Computed values

r²SCAN+rVV10//rev-vdW-DF2 predicts that *CH$_3$CH$_2$I → *C$_2$H$_5$ + *I on Rh(111) predosed with chlorine to 6.0 atoms nm⁻² (in-plane cell area 1.01 nm²) (remark: the same calculation in rev-vdW-DF2 missed its lab check on clean surfaces' barriers; the slab's lower magnetic state isn't used) has a transition-state energy relative to the adsorbed reactant of 0.95 eV, an activation barrier for the back reaction starting from separately adsorbed products of 1.79 eV and a TS energy shift, covered minus clean surface, gas-referenced of 0.90 eV.
optB88-vdW//rev-vdW-DF2 predicts that the reaction C2H4* → 2 CH2* on Al/Cu-terminated η2-CuAl(001) (axes b < c < a) (remark: the same calculation in rev-vdW-DF2 missed its lab check; a much lower path may exist) has a transition-state energy relative to the adsorbed reactant of 2.38 eV and an apparent activation energy relative to the gas-phase reactant of 0.90 eV.
RPBE//rev-vdW-DF2 predicts that the reaction Al(N(CH3)2)2(acac)* → Al(N(CH3)2)(acac)* + N(CH3)2* on Al/Cu-terminated θ-CuAl2(101) (acac: acetylacetonate) has a transition-state energy relative to the adsorbed reactant of 0.03 eV and an apparent activation energy relative to the gas-phase reactant of -0.19 eV.
r²SCAN+rVV10//rev-vdW-DF2 gives the reaction Zr(CH3NCH2)* → Zr* + CH3NCH2* on Al-terminated D023-ZrAl3(110) (remark: the same calculation in rev-vdW-DF2 missed its lab check) a transition-state energy relative to the adsorbed reactant of 1.34 eV.
rev-vdW-DF2 gives the reaction Al(EtCp)Cl2* → AlCl2* + (EtCp)* on Al/Ir-terminated IrAl(110) (remark: this method missed its lab check; an adsorbate's ring lies on the surface, and has nearly left its metal) a transition-state energy relative to the adsorbed reactant of 0.64 eV.
rev-vdW-DF2 gives the reaction SiH3N(CH3)2* → N(CH3)2* + SiH3* on Si-terminated IrSi(011) (axes b < a < c) precovered with 2.5 CH2CHCH2 per nm² (1.57 nm² cell) (remark: this method missed its lab check on clean surfaces' barriers; the layer rearranges into a higher form than its reference, and a lower one may exist; it may split as it lands; the path may rise further; only an estimate, as no saddle converged) a transition-state energy relative to the adsorbed reactant of 0.34 eV.
RPBE//rev-vdW-DF2 gives Hf(NH)Br* → Hf(HBr)N* on Hf/N-terminated HfN(100) (remark: the path's real top is probably higher; only an estimate, as no saddle converged) a transition-state energy relative to the adsorbed reactant of 3.15 eV.
rev-vdW-DF2 gives the reaction CH3CHCHC* → CH2CHCHC* + H* on Ir(100) (remark: this method missed its lab check) a transition-state energy relative to the adsorbed reactant of 0.54 eV.
r²SCAN+rVV10//rev-vdW-DF2 predicts that the reaction Al(CH2CHCH2)I* → AlI* + CH2CHCH2* on Al-terminated NiAl(100) (remark: the same calculation in rev-vdW-DF2 missed its lab check; the saddle has no imaginary mode on a rigid slab; the barrier may be too low, as DFT didn't follow the whole path) has a transition-state energy relative to the adsorbed reactant of 0.10 eV.
r²SCAN+rVV10//rev-vdW-DF2 predicts that the reaction Pt(CH3)3(Cp)* → Pt(CH3)2(Cp)* + CH3* on Si-terminated PtSi(011) (axes b < a < c) precovered with 17.7 Pt per nm² (in-plane cell area 1.58 nm²) (remark: the same calculation in rev-vdW-DF2 missed its lab check on clean surfaces' barriers; an adsorbed state may be short-lived; the barrier may be far too high, as the path may not begin at the reactant's lowest pose) has a transition-state energy relative to the adsorbed reactant of 0.97 eV.
r²SCAN+rVV10//rev-vdW-DF2 predicts that the surface reaction SiH$_3$N(CH$_3$)$_2$(ads) → SiH$_2$N(CH$_3$)$_2$(ads) + H(ads) on Ni/Si-terminated NiSi(111) initially covered with 6.9 Cl adatoms per nm² (in-plane cell area 1.16 nm²) (remark: the same calculation in rev-vdW-DF2 missed its lab check on clean surfaces' barriers; the surface itself rearranges; the layer rearranges into a higher form than its reference, and a lower one may exist) has a transition-state energy relative to the adsorbed reactant of 0.70 eV and an apparent activation energy relative to the gas-phase reactant of -0.12 eV.
r²SCAN+rVV10//rev-vdW-DF2 gives the reaction Mo((CH3)3CN)2(N(CH3)2)2* → Mo((CH3)3CN)(N(CH3)2)2* + (CH3)3CN* on Mo(321) precovered with 1.8 (CH3)3CN per nm² (in-plane cell area 1.67 nm²) (remark: the same calculation in rev-vdW-DF2 missed its lab check on clean surfaces' barriers; it may split as it lands) a transition-state energy relative to the adsorbed reactant of 0.63 eV.
r²SCAN+rVV10//rev-vdW-DF2 predicts that the elementary step CH$_3$OH* → CH$_2$OH* + H* on the Ru(0001) surface precovered by 1.9 chd nm⁻² (1.59 nm² cell, chd: 1,3-cyclohexadiene) (remark: the same calculation in rev-vdW-DF2 missed its lab check on clean surfaces' barriers) has a transition-state energy relative to the adsorbed reactant of 0.87 eV and an activation barrier for the back reaction starting from separately adsorbed products of 1.21 eV.
optB88-vdW//rev-vdW-DF2 gives decomposition of adsorbed CCHCHCHCC to adsorbed CCHCHCHC and adsorbed atomic carbon on Al/Ru-terminated RuAl(110) (remark: the same calculation in rev-vdW-DF2 missed its lab check) a transition-state energy relative to the adsorbed reactant of 1.26 eV.
RPBE//rev-vdW-DF2 predicts that the reaction AlH3(N(CH3)3)* → AlH2(N(CH3)3)* + H* on Al-terminated Al3Ti(110) precovered with 3.6 N(CH3)2 per nm² (in-plane cell area 1.4 nm²) (remark: an adsorbed state may be short-lived; it may split as it lands; the layer rearranges into a higher form than its reference, and a lower one may exist; the reactant is unbound in this method, so this means little) has a transition-state energy relative to the adsorbed reactant of 1.01 eV.
rev-vdW-DF2 gives bond cleavage in adsorbed Si$_2$Cl$_6$ yielding SiCl$_2$SiCl$_3$* + Cl* on the Mo/Si termination of tetragonal MoSi$_2$(110) (remark: this method missed its lab check; the barrier may be too low, as DFT didn't follow the whole path; it probably has a faster way to split) a transition-state energy relative to the adsorbed reactant of 0.06 eV and an apparent activation energy relative to the gas-phase reactant of -2.04 eV.
optB88-vdW//rev-vdW-DF2 predicts that the reaction Co(iPr-dad)2* → Co(iPr-dad)* + iPr-dad* on Si-terminated CoSi2(111) precovered with 5.4 Cl per nm² (1.49 nm² cell, iPr-dad: 1,4-diisopropyl-1,4-diazabutadiene) (remark: the same calculation in rev-vdW-DF2 missed its lab check on clean surfaces' barriers; DFT didn't follow the whole path) has a transition-state energy relative to the adsorbed reactant of 2.02 eV and an apparent activation energy relative to the gas-phase reactant of -0.65 eV.
optB88-vdW//rev-vdW-DF2 gives the splitting of adsorbed SiClF$_3$ into adsorbed SiF$_3$ and one chlorine adatom on the silicon-terminated (210) face of HfSi (axis lengths b < c < a) (remark: the same calculation in rev-vdW-DF2 missed its lab check) a transition-state energy relative to the adsorbed reactant of 0.20 eV and an apparent activation energy relative to the gas-phase reactant of -0.34 eV.
r²SCAN+rVV10//rev-vdW-DF2 gives Ta(CH$_3$)$_3$Cl$_2$(ads) → Ta(CH$_3$)$_2$Cl$_2$(ads) + CH$_3$(ads) on the Al-terminated (110) surface of Al$_3$Ta at a CH$_3$CH(CH$_2$)CH$_3$ precoverage of 3.6 nm⁻² (in-plane cell area 1.4 nm²) (remark: the same calculation in rev-vdW-DF2 missed its lab check on clean surfaces' barriers; DFT didn't follow the whole path) a transition-state energy relative to the adsorbed reactant of 1.16 eV and an apparent activation energy relative to the gas-phase reactant of 0.65 eV.
RPBE//rev-vdW-DF2 gives the reaction SiH4* → SiH3* + H* on Si-terminated NbSi2(10-12) precovered with 16.9 Nb per nm² (1.53 nm² cell) (remark: the surface itself rearranges; the layer rearranges into a lower form than its reference; an adsorbed state may be short-lived; it may split as it lands; counts from the reactant's rearranged layer; the layer is metastable) a transition-state energy relative to the adsorbed reactant of 0.00 eV.
rev-vdW-DF2 predicts that Al(iPr-amd)(C$_2$H$_5$)* -> Al(C$_2$H$_5$)* + iPr-amd* on the Al-terminated (10$\bar{1}$1) surface of Ni$_2$Al$_3$ (iPr-amd: N,N'-diisopropylacetamidinate) (remark: this method missed its lab check) has a transition-state energy relative to the adsorbed reactant of 1.09 eV.
rev-vdW-DF2 gives the elementary step Al(CH$_3$)$_3$* → Al(CH$_3$)$_2$* + CH$_3$* on RhAl(110) (Al/Rh termination) precovered with 11.9 F per nm² (in-plane cell area 1.01 nm²) (remark: this method missed its lab check on clean surfaces' barriers; the surface itself rearranges; the layer rearranges into a lower form than its reference; an adsorbed state may be short-lived; it may split as it lands; the layer has a lower arrangement that the search missed; the saddle has no imaginary mode on a rigid slab; counts from the reactant's rearranged layer; may include a further rebuilding of the surface) a transition-state energy relative to the adsorbed reactant of 0.05 eV.
optB88-vdW//rev-vdW-DF2 gives the reaction (Cp)* → cyclo[CCHCHCHCH]* + H* on Co/Si-terminated CoSi(100) precovered with 15.4 Si per nm² (in-plane cell area 1.17 nm²) (remark: the same calculation in rev-vdW-DF2 missed its lab check on clean surfaces' barriers; the surface itself rearranges; the layer rearranges into a higher form than its reference, and a lower one may exist) a transition-state energy relative to the adsorbed reactant of 1.72 eV, an activation barrier for the back reaction starting from separately adsorbed products of 1.51 eV and a TS energy shift, covered minus clean surface, gas-referenced of 0.02 eV.
optB88-vdW//rev-vdW-DF2 predicts that SiI$_2$OH* → SiI$_2$* + OH* on Si-terminated Mo$_5$Si$_3$(110) (remark: the same calculation in rev-vdW-DF2 missed its lab check) has a transition-state energy relative to the adsorbed reactant of 0.55 eV.